DFT results

[PBEsol ΔSCF on r²SCAN geometries] alpha-quartz silicon dioxide, defect pair of gallium replacing silicon and a hydrogen interstitial defect, charge 0, atom: O with 1 H at 0.98 Å, 1 Si at 1.68 Å and 1 Ga at 1.99 Å, 1.0 Å from the defect (remark: such values missed their lab check): O 1s core-level binding energy shift from the defect-free crystal = 1.65 eV
[r²SCAN ΔSCF on r²SCAN+rVV10 geometries] bare hexagonal La2O3(0001), surface O atom (bonded to La, and to Mo of the adsorbate; 1.8 Å above the adsorbate-free surface's top heavy atom) beside the adsorbed product of the step MoO2Cl2 → MoO2Cl* + Cl*, coverage 0.83 per nm² (remark: its lab check passed, but had no case like this; the substrate's O line converged slowly; the product may have lower forms; a little less sure, as it converged slowly): binding energy offset of the oxygen 1s photoemission peak from the substrate's own peak = 1.21 eV, final-state (screening) contribution to the O 1s binding energy shift from the substrate line = 0.15 eV
[PBEsol ΔSCF on r²SCAN+rVV10 geometries] bare a-InGaZnO4 surface, O atom (bonded to H and O, and to Zn of the surface; donating an H bond to O) of intact adsorbed H2O2, adsorbed at a surface density of 0.86 × 10¹⁴ per cm² (remark: not checked against measurements; one small patch, and a learned potential made the glass; at best metastable, as a reacted form is lower; less sure, as electrons probably drifted into a level that the hole pulls down): O 1s core-level shift with respect to O bound to H and another O in gaseous H2O2 = -1.53 eV
[r²SCAN ΔSCF] bixbyite In2O3 (space group Ia-3), Ga on In's site next to a vacancy of O, charge +2, on the In site with 6 O at 2.13 to 2.23 Å, atom: O with 1 Ga at 1.96 Å and 3 In at 2.14 to 2.41 Å, 2.0 Å from the defect (remark: such values missed their lab check): O 1s core-level binding energy shift from the defect-free crystal = 1.06 eV, initial-state O 1s binding-energy shift with respect to the pristine crystal = 1.21 eV, ΔEB(O 1s) due to final-state effects (vs. the pristine host) = -0.15 eV
[PBEsol ΔSCF on HSE06 geometries] SiO2 on Si(110), O atom (bonded to 2 Si at 1.63 to 1.67 Å with an angle of 127°; 3.3 Å from the defect's centre; 0.9 Å into the amorphous SiO2 from the interface) at a Si dangling bond (backed by three Si, a centre of the Pb family) (charge 0; spin moment 1 μB; 0.9 Å into the Si from the interface) in a stack (remark: atoms' shifts narrowly missed their lab check; one small model of the interface; the mean of any spin-split line): O 1s chemical shift relative to the same atom in the absence of the defect = -0.02 eV
[HSE06 ΔSCF on r²SCAN+rVV10 geometries] MgO(100) (clean surface), O atom (bonded to H and C, and to Mg of the surface; donating an H bond to O) of intact adsorbed acetylacetone (enol), adsorbed at a surface density of 0.71 × 10¹⁴ per cm² (remark: not checked against measurements; at best metastable, as a reacted form is lower; less sure, as electrons probably drifted into a level that the hole pulls down): core-level O 1s binding-energy shift (relative to O bonded to H and C in gaseous Hacac) = -0.07 eV
[PBEsol ΔSCF on r²SCAN+rVV10 geometries] bare Pt(111) surface, O atom (in C9H9O3Ru; bonded to C; O-C 1.15 Å) of the adsorbed product of the step Ru(dmbd)(CO)3 → C9H9O3Ru* + H* (Ru(dmbd)(CO)3 dissociates at a C-H bond of one of the diene's methyls; dmbd = 2,3-dimethylbutadiene), adsorbed at a surface density of 0.94 × 10¹⁴ per cm² (remark: not checked against measurements; the program warned about the relaxation's electronic state; the product may have lower forms; a charge-transfer final state, so the main line may lie higher): O 1s XPS chemical shift with respect to O bound to C in gas-phase Ru(DMBD)(CO)3, aligned to the vacuum level by adding the adsorbate-free surface's work function = -0.60 eV
[LAK ΔSCF on r²SCAN geometries] a-In-Zn-O (cation ratio In:Zn = 5:1), O atom (of a hydroxyl; neighbours In at 2.14 Å (which has 5 O), Zn at 2.46 Å (5 O), In at 2.48 Å (6 O), In at 2.52 Å (6 O); H at 1.012 Å; 1.01 Å from the defect) at interstitial H (charge -1; as a hydroxyl; nearest metals In at 2.6 Å, In at 2.7 Å, In at 2.8 Å, In at 2.9 Å and In at 2.9 Å) (remark: a learned potential made the glass; it may ionize in a larger cell; metals trap two of the electrons, and in HSE06 such forms are almost never as stable as charge +1; includes a lasting rearrangement of the glass; without the cell's charged background, about 0.2 eV higher per unit of positive charge): O 1s XPS binding energy shift vs. the mean over O atoms in the defect-free film = 1.54 eV
[HSE06 ΔSCF] amorphous HfO2 on an amorphous Al2O3 substrate, O atom (bonded to 1 Al at 1.75 Å and 2 Hf at 2.01 to 2.56 Å; 3.1 Å from the defect's centre; 1.3 Å into the amorphous Al2O3 from the interface) at an O vacancy (charge 0; 0.5 Å into the amorphous Al2O3 from the interface) in a stack (remark: atoms' shifts narrowly missed their lab check; one small model of the interface): O 1s chemical shift relative to the same atom in the absence of the defect = -0.26 eV
[PBEsol ΔSCF on r²SCAN+rVV10 geometries] bare Mo(110) surface, O atom (bonded to H and C, and to 2 Mo of the surface) of intact adsorbed iPrOH, adsorbed at a surface density of 0.89 × 10¹⁴ per cm² (remark: not checked against measurements): core-level O 1s binding-energy shift (relative to O bonded to H and C in gaseous iPrOH, after adding the adsorbate-free surface's work function) = -0.08 eV
[LAK ΔSCF on r²SCAN geometries] amorphous In-Zn oxide (In:Zn = 1:5), O atom (neighbours Zn at 2.01 Å (which has 4 O), Zn at 2.02 Å (4 O), In at 2.07 Å (4 O), Zn at 2.13 Å (5 O); 2.55 Å from the defect) at an O vacancy (charge 0; the missing O was bonded to 3 In and 2 Zn; nearest metals In at 1.5 Å, Zn at 2.2 Å, Zn at 2.3 Å, In at 2.6 Å and In at 2.6 Å) (remark: not checked against measurements; a learned potential made the glass): O 1s XPS binding energy shift vs. the mean over O atoms in the defect-free film = 0.30 eV
[r²SCAN ΔSCF] 2H-molybdenum disulphide (space group P63/mmc), defect pair of oxygen replacing sulfur and oxygen replacing sulfur, 2H polytype, at the measured lattice, charge 0, atom: O with 3 Mo at 2.06 Å and 1 O at 2.35 Å, part of the defect (remark: such values missed their lab check): O 1s BE shift referenced to the oxygen-on-sulfur defect with charge 0 = -0.02 eV, O 1s initial-state CLS vs. O_S (q = 0) = -0.06 eV, final-state component of the O 1s CLS (vs. O_S with q = 0) = 0.04 eV
[r²SCAN ΔSCF] a-In-Ga-O (cation ratio In:Ga = 1:1), O atom (neighbours Ga at 1.88 Å (which has 5 O), Ga at 1.89 Å (4 O), In at 2.17 Å (5 O)), undefected host, quenched structure no. 1 (remark: not checked against measurements; a learned potential made the glass): O 1s XPS binding energy shift vs. the mean over O atoms in the defect-free film = -0.01 eV
[PBEsol ΔSCF on HSE06 geometries] amorphous HfO2 on amorphous SiO2, O atom (bonded to 1 Si at 1.62 Å and 2 Hf at 2.13 to 2.32 Å; 2.4 Å from the defect's centre; 1.0 Å into the amorphous HfO2 from the interface) at an O vacancy (charge 0; 2.7 Å into the amorphous HfO2 from the interface) in a stack (remark: atoms' shifts narrowly missed their lab check; one small model of the interface): ΔBE(O 1s) vs. the interior mean of defect-free amorphous HfO2 = 0.77 eV, ΔE_init(O 1s) relative to the mean binding energy inside defect-free a-HfO2 = 0.28 eV, O 1s binding energy shift arising from final-state effects, relative to the average line inside the amorphous HfO2 in the absence of the defect = 0.49 eV
[LAK ΔSCF on r²SCAN geometries] non-crystalline In–Ga–Zn oxide with [In]:[Ga]:[Zn] = 1:1:4, O atom (neighbours Zn at 1.92 Å (which has 4 O), Zn at 1.97 Å (4 O), In at 2.09 Å (4 O), In at 2.34 Å (6 O); 2.88 Å from the defect) at an O vacancy holding one H (charge +1; as H on metal; the missing O was bonded to 1 In, 1 Ga and 2 Zn; nearest metals Ga at 1.9 Å, Zn at 2.0 Å, In at 2.5 Å, Zn at 2.6 Å and Zn at 3.3 Å) (remark: not checked against measurements; a learned potential made the glass; without the cell's charged background, about 0.2 eV higher per unit of positive charge): O 1s XPS binding energy shift vs. the mean over O atoms in the defect-free film = 0.20 eV
[HSE06 ΔSCF on r²SCAN geometries] amorphous In-Ga-Zn oxide (In:Ga:Zn = 3:1:1), O atom (of a hydroxyl; neighbours Zn at 2.01 Å (which has 4 O), In at 2.13 Å (6 O), In at 2.63 Å (5 O); H at 0.973 Å; 0.97 Å from the defect) at interstitial H (charge -1; as a hydroxyl; nearest metals In at 2.5 Å, Zn at 2.7 Å, In at 2.7 Å, In at 2.8 Å and In at 3.1 Å) (remark: a learned potential made the glass; it may ionize in a larger cell; metals trap two of the electrons, and in HSE06 such forms are almost never as stable as charge +1; includes a lasting rearrangement of the glass; without the cell's charged background, about 0.2 eV higher per unit of positive charge): O 1s XPS binding energy shift vs. the mean over O atoms in the defect-free film = 0.73 eV